Simulation summary

Cu2PdGeSe4 (I-42m) was studied in r²SCAN, where its volume equals 21.7 Å³/atom.
The 121Sb Mössbauer spectrum of CsSrSbCl6 (P312) was studied in r²SCAN+rVV10, where its Sb isomer shift relative to InSb equals -10.83 mm/s, its quadrupolar coupling constant at the Sb nucleus equals 0.07 mm/s, its V_zz at the Sb nucleus equals -0.166 ×10²¹ V/m² and its electric field gradient asymmetry η at the antimony nucleus equals 0.00.
Within r²SCAN+rVV10, Nb3SeBr4Cl3 (P3m1) is found to have a Bader partial charge averaged over Nb sites of 1.56 e, a Bader partial charge averaged over Se sites of -0.66 e, a Bader partial charge averaged over Br sites of -0.56 e and a Bader partial charge averaged over Cl sites of -0.58 e.
La3CoGa5 (P-62m) was studied in r²SCAN, where its ΔE_f equals -0.56 eV per atom.